Within harmonic transition-state theory on r2SCAN+rVV10//rev-vdW-DF2, the elementary step CH₂CH* + * → CH₂* + CH* on Si-terminated NiSi₂(111) (remark: the same calculation in rev-vdW-DF2 missed its lab check on barriers) is found to have a 200 °C forward rate constant, log10(k/s⁻¹) of -10.1, a 300 °C forward rate constant, log10(k/s⁻¹) of -6.3, a 400 °C forward rate constant, log10(k/s⁻¹) of -3.5 and a log10 of the backward rate constant in site⁻¹ s⁻¹ at 300 °C and unit coverages of 4.5.
The reaction Hf(NH3)* + 4 F* → Hf vacancy + HfF4(NH3)(g) at a top Hf atom (originally bonded to 6 F) on non-crystalline HfF₄ (surface area of 1.39 nm² per cell) was studied in r2SCAN+rVV10 (remark: not checked against measurements; one site of one small amorphous model), where its E_des of the etch product equals 3.62 eV.
Within transition-state theory on r2SCAN+rVV10, the reaction OH* + pyrrole → NC4H4* + H2O on amorphous HfO₂ film surface with an areal OH density of 6.7/nm² (at a gas pressure of 10 Pa, in a 1.19 nm² simulation cell) (remark: not checked against measurements; one patch of a glass that a learned potential made) is found to have an Arrhenius-form activation energy for release of the gaseous product from the surface at 250 °C of 0.98 eV, a base-10 logarithm of the Arrhenius A factor for release of the gaseous product from the surface, in s⁻¹, at 250 °C of 16.2 and a log10 of the desorption rate constant of the gaseous product in s⁻¹ at 250 °C of 6.8.
Within r2SCAN+rVV10, monolayer MoS₂ with 2.9 S atoms per nm² each replaced by 2 O (surface area of 1.40 nm² per cell) (remark: a rebuilt layer, which a real surface needn't reach; this coverage is unstable against its neighbours, or a lower structure was missed) is found to have a mean net atomic charge (Bader) of added O with 3 Mo neighbors of -1.04 e and a ⟨d(O–Mo)⟩ for added O bonded to 3 Mo of 2.080 Å.
An O atom (bonded to 3 Ga at 1.84 to 1.88 Å) in amorphous Ga2O3 (defect-free, quenched sample 1) was studied in HSE06 on r2SCAN geometries (remark: such values missed their lab check; a learned potential made the glass), where its ¹⁷O quadrupolar coupling constant C_Q equals 6.45 MHz.
the mercury–lead neutral-atom pair in isolation (lowest state found, head-on (180° c.m. scattering), c.m. energies) was studied in scalar-relativistic PBE0 (remark: not checked against measurements; lacks spin-orbit coupling, which matters here), where its internuclear separation at closest approach for E = 1 eV equals 2.291 Å, its internuclear separation at closest approach for E = 3 eV equals 2.116 Å, its internuclear separation at closest approach for E = 10 eV equals 1.869 Å, its internuclear separation at closest approach for E = 30 eV equals 1.618 Å and its internuclear separation at closest approach for E = 100 eV equals 1.336 Å.
A Ga atom (bonded to 4 O at 1.81 to 1.90 Å) in amorphous ternary oxide containing indium and gallium in a mole ratio of 1 to 1 (pristine structure from quench run 4) was studied in r²SCAN (remark: such values missed their lab check; a learned potential made the glass), where its ⁷¹Ga C_Q equals -11.4 MHz and its asymmetry η_Q of the quadrupole coupling tensor equals 0.66.
Within harmonic transition-state theory on RPBE//rev-vdW-DF2, cyclo[CH(SiH)CHCHCHCH]* → cyclo[CH(Si)CHCHCHCH]* + H* on the Si-terminated (101̄2) surface of TaSi₂ is found to have a 200 °C forward rate constant, log10(k/s⁻¹) of 13.0, a 300 °C forward rate constant, log10(k/s⁻¹) of 13.1, a 400 °C forward rate constant, log10(k/s⁻¹) of 13.1 and a log10 of the backward rate constant in site⁻¹ s⁻¹ at 300 °C and unit coverages of 11.0.
Within harmonic transition-state theory on r2SCAN+rVV10//rev-vdW-DF2, the surface reaction MoO(OH)Br₂(a) → MoO₂Br₂(a) + H(a) on the Si termination of hexagonal MoSi₂(101̄1) (remark: the same calculation in rev-vdW-DF2 missed its lab check on barriers) is found to have a 200 °C forward rate constant, log10(k/s⁻¹) of 8.1, a 300 °C forward rate constant, log10(k/s⁻¹) of 8.9, a 400 °C forward rate constant, log10(k/s⁻¹) of 9.5 and a log10 of the backward rate constant in site⁻¹ s⁻¹ at 300 °C and unit coverages of 1.8.
Within rev-vdW-DF2, cyclo[C(CCH)CCHCHCH]* on Al/Ni-terminated NiAl(110) is found to have an adsorbate net charge from Bader charge analysis of -2.26 e, a ΔΦ_ads at an area of 0.94 nm² per adsorbate of -0.41 eV and a highest harmonic wavenumber of the adsorbate of 3130 1/cm.
Within HSE06 ΔSCF on r2SCAN+rVV10 geometries, an O atom (in C2H4O; bonded to C, and to Si of the surface; accepting an H bond from O) of reacted MeCHO (turned into C3H7O (with CH3 from the slab, on Si)) on α-cristobalite SiO₂(101) surface with 2.4 OSi(CH3)3 and 2.4 OH groups per nm² (coverage 0.61 × 10¹⁴ cm⁻²) (remark: its lab check passed, but had no case like this; one of several forms of this termination; other products may be lower) is found to have a BE(O 1s) relative to E_vac of the surface prior to adsorption (single-line experimental calibration) of 536.91 eV and a ΔE_B(O 1s) relative to the substrate line of -0.32 eV.
Within r²SCAN, an O atom (bonded to 1 In, 1 Ga and 2 Zn; 2.57 Å from the defect) at an O vacancy (charge 0; the missing O was bonded to 3 In and 1 Zn; nearest metals In at 1.7 Å, Zn at 2.0 Å, In at 2.5 Å, In at 2.9 Å and In at 2.9 Å) in low-density amorphous structure of InGaZnO₄ at 5.53 grams per cubic centimetre (remark: not checked against measurements; a learned potential made the glass; with the core hole its sign may differ) is found to have a ΔE_B(O 1s, initial state) with respect to the pristine-film O average of 0.12 eV and a ΔE_B(O 1s, initial state) with respect to the same site in the defect-free cell of 0.19 eV.
RuH(PF₂)₂(PF₃)₂* → Ru(PF₂)₂(PF₃)₂* + H* on Ru(0001) was studied in rev-vdW-DF2 (remark: this method missed its lab check; a bond is so stretched that an adsorbate may be little more than its pieces), where its transition-state energy relative to the adsorbed reactant equals 0.00 eV.
Within PBEsol at r2SCAN's lattice, the P-F pair (P_C–F_C) in 4H-SiC (4H polytype, +1 charge state, C1 symmetry) is found to have a bond length r(F–Si) in the defect centre of 1.725 Å.
Within DD-r2SCAN, the vacancy-Si pair (V_O–Si_Al) in α-Al₂O₃ (lowest-energy configuration for each charge state) (remark: not checked against measurements) is found to have a ΔV_rel (q = -2, E_F = E_V) of 12.4 Å3 and a trace of the relaxation volume tensor for q = -2, E_F at the CBM of -3.7 Å3.
Within r2SCAN + T-matrix and Boltzmann transport, Si replacing P in 3C-GaP (defect charge -1, concentration 1e20 cm⁻³, carrier-phonon scattering not included) (remark: this method missed its lab check on dopants that give free carriers; the defect's scattering is probably a little low) is found to have a phonon thermal conductivity at 200 K of 143 W m-1 K-1, a phonon thermal conductivity at 400 K of 64.6 W m-1 K-1 and a phonon thermal conductivity at 600 K of 39.8 W m-1 K-1.
gaseous WCp (name: (cyclopentadienyl)tungsten) was studied in r2SCAN-D4//ωB97X-D3(BJ) (remark: not checked against measurements; a ground state's spin is unsure), where its VDE of the anion equals 0.77 eV.
GdScO₃ crystallized in a perovskite lattice (pseudomorphic (001) layer, equibiaxial strain +2%, crystal symmetry P21/m) was studied in GGA-PBEsol (remark: not checked against measurements), where its energy cost of straining the stress-free cell equals 40.3 meV per formula unit and its mean in-plane stress (positive for tension) equals 5.3 GPa.
Within r²SCAN, Y replacing Si in zircon-type ZrSiO₄ (remark: this charge state isn't settled) is found to have a distance between Y and its nearest neighbor O in the -1 charge state of 2.03 Å and an Y dopant offset from the lattice site at q = -1 of 0.65 Å.
Within LAK on r2SCAN geometries, an O atom (bonded to 3 In; to 4 In without the defect; 2.83 Å from the defect) at an O vacancy holding two H (charge +2; as one H on metal and a hydroxyl; the missing O was bonded to 1 In and 2 Ga; nearest metals In at 1.8 Å, Ga at 1.8 Å, Ga at 2.7 Å, Ga at 2.9 Å and Ga at 3.5 Å) in amorphous In-Ga oxide (In:Ga = 3:1) (remark: such values missed their lab check; a learned potential made the glass) is found to have a ¹⁷O quadrupolar coupling constant C_Q of 3.82 MHz.
A C atom (in C2H4O; bonded to 3 H and C, and to W of the surface) of reacted acetic acid (split into C2H4O (on W) and O (on W)) on W(110) (clean surface) (coverage 0.88 × 10¹⁴ cm⁻²) was studied in r2SCAN ΔSCF on r2SCAN+rVV10 geometries (remark: its lab check passed, but had no case like this; other products may be lower), where its E_B(C 1s) (E_F = 0, calibrated to one experimental line) equals 284.85 eV.
Within scalar-relativistic ωB97M-V, the vanadium–tellurium neutral-atom pair in isolation (lowest state found, head-on (180° c.m. scattering), c.m. energies) (remark: not checked against measurements) is found to have an internuclear separation at closest approach for E = 1000 eV of 0.613 Å and an internuclear separation at closest approach for E = 3000 eV of 0.4306 Å.
HI adsorbed on Mo(110) precovered with 6.2 Br per nm² (1.12 nm² cell) was studied in RPBE//rev-vdW-DF2 (remark: the same calculation in rev-vdW-DF2 missed its lab check on clean surfaces; an adsorbed state may be short-lived), where its adsorption energy penalty vs. the clean surface (positive = weaker binding) equals 0.50 eV.
hexagonal LuAuAl (space group P6̄2m, hexagonal) (r2SCAN-relaxed structure) was studied in HSE06 + Boltzmann transport with a constant mean free path (remark: the same calculation in r2SCAN missed its lab check; so anisotropic that a polycrystal's value can lie far from the mean), where its normal Hall coefficient at 295 K (low field along a, negative for n-type conduction) equals 1.92 ×10⁻¹⁰ m³/C, its initial slope dρ_H/dB of the ordinary Hall resistivity at 295 K for B ∥ c (negative if electron-like) equals 9.93 ×10⁻¹⁰ m³/C and its ordinary Hall coefficient R_0 in the weak-field limit at 295 K, averaged over directions (negative for electron-like carriers) equals 4.59 ×10⁻¹⁰ m³/C.
WSi₂(s) formation via W(CH₃)₆(g) + 2 SiH₃N(CH₃)₂(g) → WSi₂(s) + 2 CH₃NCH₂(g) + 4 H₂(g) + 6 CH₃(g) was studied in ωB97M-V with measured sublimation enthalpies and rev-vdW-DF2's formation energy of the solid (remark: this method missed its lab check), where its heat of reaction at 298 K (ΔH) equals 7.90 eV.
Within scalar-relativistic MP2, the bromine–technetium neutral-atom pair in isolation (lowest-lying state found, unrestricted orbitals) (remark: less sure, as one determinant describes the pair poorly; unlike r2SCAN's) is found to have a net unpaired electron count at an internuclear distance of 2.2 Å of 6.
Within harmonic transition-state theory on r2SCAN+rVV10//rev-vdW-DF2, the reaction CHNH2* → CNH2* + H* on Ru/Si-terminated CsCl-type RuSi(110) (remark: the same calculation in rev-vdW-DF2 missed its lab check on barriers) is found to have a 200 °C forward rate constant, log10(k/s⁻¹) of 9.0, a 300 °C forward rate constant, log10(k/s⁻¹) of 9.5, a 400 °C forward rate constant, log10(k/s⁻¹) of 9.8 and a log10 of the backward rate constant in site⁻¹ s⁻¹ at 300 °C and unit coverages of 9.2.
Within RPBE + Boltzmann transport with electron-phonon scattering, CsCl-type LaIn (remark: the same calculation in r2SCAN missed its lab check on Hall coefficients for a constant mean free path; the lattice has imaginary phonons at 295 K in one or more functionals) is found to have a weak-field ordinary Hall coefficient at 295 K of -11.0 ×10⁻¹⁰ m³/C and a phonon-limited Hall mobility μ_H at 295 K of 27 cm²/(V s).
Within HSE, neodymium-doped wurtzite AlN (8.33% of cation sites) (0 GPa, Al₄₄Nd₄N₄₈ quasirandom supercell, single configuration) (remark: the same calculation in r2SCAN+rVV10 missed its lab check) is found to have a thickness coupling coefficient kt² of 7.2 %.
Pca2₁ ZrO₂ with Lu on 12.5% and Nb on 12.5% of the cation sites (0 GPa, Zr₂₄Lu₄Nb₄O₆₄ quasirandom supercell, single configuration, single domain, 1-axis on the long axis, 3-axis on the polarization vector as defined from cubic fluorite) was studied in r²SCAN (remark: not checked against measurements), where its piezoelectric stress constant e33 equals -1.71 C/m2, its piezoelectric stress constant e31 equals -2.65 C/m2, its piezoelectric stress constant e32 equals -2.16 C/m2, its piezoelectric stress constant e15 equals -0.41 C/m2 and its piezoelectric stress constant e24 equals 0.80 C/m2.
Sb replacing Y in bixbyite Y₂O₃ (at the 8a Wyckoff position, CN = 6 (O), d_avg = 2.28 Å, Δμ_i = 0 for all exchanged species, referenced to the pure elements) was studied in r2SCAN with HSE06 band edges (remark: not checked against measurements), where its formation energy with the Fermi level at midgap equals 6.49 eV and its stable charge state q at midgap E_F equals 2 e.
Within RPBE//r2SCAN+rVV10, the etch step (*N)SiF3 + PF5(g) → *N(PF4) + SiF4(g) (PF5 breaking the last Si-N back bond; once the site has reacted with 2 HF; the site also has a dative bond) on β-Si3N4(0001) with 6.0 NH2 and 6.0 NH per nm² (1.50 nm² cell) (remark: not checked against measurements; other bonds change too; the by-product is still bonded; the reference surface relaxed to a lower form) is found to have a reaction energy with products still adsorbed, relative to the separated reactants of 1.27 eV and a ΔE_des of the gaseous product of -1.13 eV.